[r2SCAN+U] Fe4CoZnO8(11-20) surface in R3m, on: cation (remark: with the H2O split): E_ads(H2O) on a metal or metalloid ion = -1.59 eV, cation-site adsorption energy of H2O relative to that of NH3 = -0.07 eV
[r2SCAN+rVV10] PdZr2 in I4/mcm: formation energy per atom = -0.47 eV/atom